Simulation summary

OH-covered a-SiO2 with 4.1 OH sites per nm², reaction (O)2AlCl* + H2O → (O)2Al(OH)* + HCl (co-reactant's ligand exchange; following O-H* + AlCl3 → O-AlCl2* + HCl and then O-H* + O-AlCl2* → (O)2AlCl* + HCl; the grafted Al is bonded to two O and one OH of the surface), 1.45 nm² surface cell
functional: r2SCAN+rVV10
remark: one patch of a glass that a learned potential made
highest occupied level of the slab (before the step, relative to vacuum): -8.22 eV
lowest unoccupied level of the slab (before the step, relative to vacuum): -2.37 eV
highest occupied level of the slab (after the step, with any gaseous product gone, relative to vacuum): -8.30 eV
lowest unoccupied level of the slab (after the step, with any gaseous product gone, relative to vacuum): -2.22 eV